WMo<sub>2</sub>Pt (Amm2, No. 38) by HSE06 hybrid DFT -> electronic density of states near the Fermi level (within about 0.2 eV) 0.592 states/eV per atom
Rh2Cu7 (Fmmm) by DFT (PBEsol) -> electronic density of states near the Fermi level (within about 0.2 eV) 0.718 states/eV per atom
CrN (I4/mmm), +2% biaxial strain in the (110) plane, other dimensions held by HSE06 hybrid DFT -> largest local spin magnetic moment μ<sub>spin</sub> 2.760 μB [measured: unstrained CrN (phase not stated): ordered moment 2.4 μB (for Cr, 77 K)]
BaMgAg<sub>2</sub>V<sub>2</sub>O<sub>8</sub> (P-3, No. 147), [0001] axis strained uniaxially by +1.6% by r2SCAN meta-GGA -> mean atomic volume 13.7 Å^3/atom
BeCdSnO<sub>4</sub> (P-42c, No. 112) by r2SCAN meta-GGA -> mean atomic volume 13.5 Å^3/atom
ErZrCo<sub>2</sub> (Fm-3m, No. 225) by DFT (PBEsol) (remark: doubtful) -> electronic density of states near the Fermi level (within about 0.2 eV) 1.934 states/eV per atom, ⟨v<sub>F</sub>⟩ 1.338 10⁵ m/s, DOS spin polarization near E<sub>F</sub> -65.65 %
HfAlIr<sub>2</sub> (Fm-3m, No. 225) by DFT (PBEsol) -> electronic density of states near the Fermi level (within about 0.2 eV) 0.895 states/eV per atom, ⟨v<sub>F</sub>⟩ 3.255 10⁵ m/s
LaCeCu<sub>2</sub>Sn<sub>2</sub> (P-6m2, No. 187) by r2SCAN meta-GGA (remark: doubtful) -> heat of formation -0.64 eV/atom
CuAlSSe (Pc, No. 7), P1 chemical order, 50% hetero-pairs by HSE06 hybrid DFT -> heat of formation -0.89 eV/atom
Pb4SnSe2Te3 (R-3m) by DFT (PBEsol) (remark: doubtful: the gap is so narrow that the bands may be inverted) -> average electron effective mass 0.12 m0
KMgIrCl<sub>6</sub> (P312, No. 149), at the lattice parameters of RbMgIrCl<sub>6</sub> by DFT (PBEsol) (remark: doubtful) -> orientationally averaged effective hole mass (harmonic average) 3.462 m0
Sn6GeSi5 (P3m1) by PET-OMat-S (machine-learned potential) -> mean atomic volume 28.2 Å^3/atom